First-principles data

| crystal | space group | theory | result |
|---|---|---|---|
| YMgPdAu | F-43m | r²SCAN | states at Fermi level with spin-orbit coupling 0.51 per eV per atom |
| CaLaIr2Zn | Imm2 | r²SCAN | mean interband ε2 from 800 to 2500 nm 28 |